Simulation summary

1. δ-MoN (P6₃mc, hexagonal), (0001)-oriented surface, outermost layer half a plane of N, subsurface 4 Mo and, on the other side, outermost layer half a plane of N, subsurface N: r2SCAN mean E_surf 2.85 J/m2, mean tensile surface stress averaged over in-plane directions -0.5 N/m
2. SnTaS2 (P63/mmc), (10-11) surface, ending in Sn over S and, on the other side, ending in S over S and Ta: r2SCAN mean E_surf 1.07 J/m2, mean tensile surface stress averaged over in-plane directions 0.0 N/m
3. luzonite Cu₃AsS₄, (110)-oriented surface, outermost layer Cu₂S₂, subsurface CuAsS₂ and, on the other side, outermost layer CuAsS₂, subsurface Cu₂S₂: r2SCAN mean E_surf 0.38 J/m2, mean tensile surface stress averaged over in-plane directions 0.8 N/m
4. B6C (R-3m), (10-11) surface, ending in 4 B over 2 B and, on the other side, ending in 2 B over 2 B and C: r2SCAN mean E_surf 3.44 J/m2, mean tensile surface stress averaged over in-plane directions -0.3 N/m
5. ordered In₀.₈₇₅Al₀.₁₂₅As (F-43m, cubic), (110)-oriented surface, outermost layer In₃AlAs₄, subsurface As and, on the other side, outermost layer As, subsurface In₄As₂: r²SCAN+rVV10 mean E_surf 0.71 J/m2, mean tensile surface stress averaged over in-plane directions 0.6 N/m
6. Al₄CuPdY₂ (Amm2, orthorhombic), (100)-oriented surface, outermost layer half a plane of Al, subsurface YCu and, on the other side, outermost layer half a plane of Al, subsurface Al and YPd: r2SCAN mean E_surf 1.63 J/m2, mean tensile surface stress averaged over in-plane directions 0.9 N/m
7. Zn₃IrSc₃Ge₂ (P-62m, hexagonal), (11-20)-oriented surface, outermost layer Zn, subsurface 2 Sc and, on the other side, outermost layer 2 Zn, subsurface IrGe₂: r2SCAN mean E_surf 1.42 J/m2, mean tensile surface stress averaged over in-plane directions 0.7 N/m
8. PdIrMg₄Si₂ (P-6m2, hexagonal), (10-11)-oriented surface, outermost layer half a plane of Mg, subsurface MgSi and Pd and, on the other side, outermost layer half a plane of Mg, subsurface Mg, MgSi and Ir: r2SCAN mean E_surf 1.26 J/m2, mean tensile surface stress averaged over in-plane directions 1.3 N/m
9. Zr₆CO (P-31c, trigonal), (0001)-oriented surface, outermost layer 3 Zr, subsurface C and, on the other side, outermost layer O, subsurface 3 Zr: r2SCAN mean E_surf 1.78 J/m2, mean tensile surface stress averaged over in-plane directions 1.0 N/m
10. AgNTe2 (Cmmm), (101) surface, ending in 2 Te over 2 Ag and, on the other side, ending in N over 2 Te: r²SCAN+rVV10 mean E_surf 0.16 J/m2, mean tensile surface stress averaged over in-plane directions 0.2 N/m
11. Al₅Ba₅Si (P-6m2, hexagonal), (10-10)-oriented surface, outermost layer half a plane of Ba, subsurface 2 Al and, on the other side, outermost layer half a plane of Ba, subsurface Al: r2SCAN mean E_surf 0.65 J/m2, mean tensile surface stress averaged over in-plane directions 0.5 N/m
12. Fe2P-type Mn2P (P-62m), (0001) surface, ending in Mn3P2 over Mn3P and, on the other side, ending in Mn3P over Mn3P2: r2SCAN mean E_surf 1.62 J/m2, mean tensile surface stress averaged over in-plane directions 0.1 N/m
13. Ba5Bi2O9(O2) (C2), (001) surface, ending in half a plane of O over Ba, O and O and, on the other side, ending in half a plane of O over Ba, O and 2 O: r2SCAN mean E_surf 0.59 J/m2, occupied surface-state level above the bulk VBM 0.29 eV, unoccupied surface-state position below the conduction band edge 0.15 eV, mean tensile surface stress averaged over in-plane directions 0.7 N/m
14. InRhLa (P-62m, hexagonal), (11-21)-oriented surface, outermost layer half a plane of RhIn, subsurface 2 Rh and, on the other side, outermost layer half a plane of RhIn, subsurface La: r2SCAN mean E_surf 1.04 J/m2, mean tensile surface stress averaged over in-plane directions 0.9 N/m
15. Al₂MnCr₂Mo (P4mm, tetragonal), (100)-oriented surface, outermost layer MoCrAl, subsurface CrMnAl and, on the other side, outermost layer CrMnAl, subsurface MoCrAl: r2SCAN mean E_surf 2.15 J/m2, mean tensile surface stress averaged over in-plane directions 1.5 N/m
16. AlMn₃C (Pm-3m, cubic), (100)-oriented surface, outermost layer MnAl, subsurface Mn₂C and, on the other side, outermost layer Mn₂C, subsurface MnAl: r2SCAN mean E_surf 1.71 J/m2, mean tensile surface stress averaged over in-plane directions 1.0 N/m
17. ScGe₂ (Cmcm, orthorhombic), (010)-oriented surface, outermost layer Sc, subsurface Ge and, on the other side, outermost layer 2 Ge, subsurface Sc: r2SCAN mean E_surf 1.28 J/m2, mean tensile surface stress averaged over in-plane directions 0.2 N/m
18. GeSb₄Se₇ (P-3m1, trigonal), (0001)-oriented surface, outermost layer Se, subsurface Sb, Se and Ge and, on the other side, outermost layer Se, subsurface Sb, Se and Sb: r²SCAN+rVV10 mean E_surf 0.16 J/m2, cleavage energy 20.1 meV/Å^2, mean tensile surface stress averaged over in-plane directions 0.1 N/m
19. BeCdTe₂ (Pmc2₁, orthorhombic), (100)-oriented surface, outermost layer BeTe, subsurface CdTe and, on the other side, outermost layer CdTe, subsurface BeTe: r²SCAN+rVV10 mean E_surf 0.36 J/m2, mean tensile surface stress averaged over in-plane directions 0.3 N/m
20. MoTi₄C₄ (I4/m, tetragonal), (110)-oriented surface, outermost layer TiC, subsurface C and, on the other side, outermost layer Mo, subsurface TiC: r2SCAN mean E_surf 2.92 J/m2, mean tensile surface stress averaged over in-plane directions 0.9 N/m
21. InCu₂Tm₂ (P4/mbm, tetragonal), (110)-oriented surface, outermost layer half a plane of Tm, subsurface 2 In and, on the other side, outermost layer half a plane of Tm, subsurface Cu: r2SCAN mean E_surf 1.45 J/m2, mean tensile surface stress averaged over in-plane directions 0.9 N/m
22. Hg4CdTeSe4 (I-4m2), (001) surface, ending in half a plane of Hg over Se and Cd and, on the other side, ending in half a plane of Hg over Se, Hg and Te: r²SCAN+rVV10 mean E_surf 0.26 J/m2, mean tensile surface stress averaged over in-plane directions 0.2 N/m
23. D022 Ga₃Nb, (001)-oriented surface, outermost layer NbGa, subsurface 2 Ga and, on the other side, outermost layer 2 Ga, subsurface NbGa: r2SCAN mean E_surf 1.49 J/m2, mean tensile surface stress averaged over in-plane directions 3.2 N/m
24. Ir₂FeSr₆O₁₂ (C2/m, monoclinic), (110)-oriented surface, outermost layer Sr, subsurface O and FeO and, on the other side, outermost layer O, subsurface Sr, O, IrO, O, Sr, O, Sr, O and IrO: r2SCAN mean E_surf 1.06 J/m2, mean tensile surface stress averaged over in-plane directions 1.8 N/m